Computed values

With PET-OMat-S (machine-learned potential), we obtain for tetragonal V3Pt5 (P4/mmm, no. 123) a ΔHf of -0.5 eV per atom.
With DFT (r2SCAN), we obtain for rhombohedral Pb3Hg4Se2Te5 (R3m, no. 160) a ΔHf of -0.3 eV per atom.
Calculations on tetragonal Zr3P (I-4, no. 82) with BEEF-vdW yield a ΔHf of -0.8 eV per atom.
With optPBE-vdW, we obtain for tetragonal Ti2MnAu9 (P4/mmm, no. 123) a ΔHf of -0.1 eV per atom.
With PBE+U, we obtain for orthorhombic Tl2MnAlF7 (Imma, no. 74) a ΔHf of -3.0 eV per atom.
With DFT (r2SCAN), we obtain for monoclinic MgBeSnPbAs4 (C2, no. 5) a ΔHf of -0.2 eV per atom.
Calculations on Mo3Ni5 (Pmm2) with DFT (r2SCAN) yield a ΔHf of 0.1 eV per atom.
With N12, we obtain for PtPd2Cu9 (I4/mmm) (I4/mmm order with 56% unlike pairs) (remark: doubtful: it includes the strain energy of another functional's geometry) a ΔHf of -0.1 eV per atom.